At the r2SCAN level, La4Fe4Si5Ge3 (Cm) shows a density of 6.444 g/cm³, a mean distance to the nearest neighbour of 2.494 Å, a lattice constant a of 8.816 Å, a lattice constant b of 8.312 Å, a lattice constant c of 8.342 Å and a β of the conventional cell of 106.5 °.